First-principles data

- Pt2Ag3 in I4/mmm: EAM (force field) lowest optical phonon at the zone centre (negative if imaginary) 55.62 cm⁻¹
- BaHg₂ in Imma, #74: HSE06 density of states within about 0.2 eV of the Fermi level 0.589 states/eV per atom
- Y2Sc3GaN6 in C2/m, (100) surface, 20.6 Å film: vdW-DF-cx (remark: doubtful: it includes the strain energy of another functional's geometry) surface energy 1.22 J/m2
- Ru₃CuAl₈ in Immm, #71, (010)-oriented surface, film 4.2 angstroms in thickness: PBEsol density of states within about 0.2 eV of the Fermi level 0.582 states/eV per atom